r²SCAN run on hexagonal HfNiGa (space group No. 189) finished: E_form = -0.67 eV per atom
r²SCAN run on hexagonal BaCaCd₄ (space group No. 191) finished: E_form = -0.38 eV per atom
r²SCAN+rVV10 run on orthorhombic Sc₂CoCuSn₂ (space group No. 26) finished: E_form = -0.50 eV per atom
r²SCAN+rVV10 run on rhombohedral Bi₂Sb₂Te₃Se₃ (space group No. 160) finished: E_form = -0.29 eV per atom
HSE06 run on zirconium nickel tin half-Heusler finished: E_form = -0.80 eV per atom
PBEsol run on hexagonal HfBe₂ (space group No. 191) finished: E_form = -0.16 eV per atom
r²SCAN+rVV10 run on Ti2TaCo (space group P4/mmm) finished: E_form = -0.16 eV per atom
r²SCAN+rVV10 run on Mg2HgZn2Se5 (space group C2) finished: E_form = -0.94 eV per atom
PBE0 run on cubic BaSr₃O₄ (space group No. 221) finished: E_form = -2.70 eV per atom
r²SCAN run on HfNi2 (space group I4/mmm) finished: E_form = -0.39 eV per atom
HSE06 run on antifluorite Mg2Ge (space group Fm-3m) finished: E_form = -0.32 eV per atom; vs measured: formation enthalpy = -27.53 kcal/mol (298 K)
r²SCAN run on antiperovskite Er₃TlC finished: E_form = -0.66 eV per atom